Q: What does optB86b-vdW give for Cd6SeTe5 in #115?
A: The conduction-band effective mass is 0.05 m0.

Task: estimate the SCAN+rVV10 result for AgInI4 in I-4.
Answer: conduction-band effective mass 0.41 m0

Q: What does DFT-HSE06 give for Pb3Sn2Se4Te in R3m?
A: The conduction-band effective mass is 0.15 m0.

Task: estimate the vdW-DF2 result for Ag2Bi2O2SSe in P4mm.
Answer: conduction-band effective mass 0.18 m0

Task: estimate the DFT-PBEsol result for Na4H4TeSSe2 in Cm.
Answer: conduction-band effective mass 0.28 m0

Q: What does r2SCAN+D3(BJ) give for La3YTeSe3At4 in Cm?
A: The conduction-band effective mass is 1.94 m0.

Task: estimate the rSCAN result for Sc2InAlN4 in C2/m (remark: doubtful).
Answer: conduction-band effective mass 0.63 m0

Task: estimate the DFT-r2SCAN result for Mg2In2I3BrCl2 in Fmmm.
Answer: conduction-band effective mass 0.29 m0

Q: What does DFT (LDA) give for RbCs2P in Fm-3m (remark: doubtful: the gap is so narrow that the bands may be inverted)?
A: The conduction-band effective mass is 0.14 m0.

Q: What does revTPSS give for LiTaN2 in #122?
A: The conduction-band effective mass is 0.49 m0.

Task: estimate the mBJ result for AlB2N2P in I-4m2.
Answer: conduction-band effective mass 0.41 m0

Task: estimate the DFT-PBEsol result for Tl2SrPb2Se4 in #12.
Answer: conduction-band effective mass 0.53 m0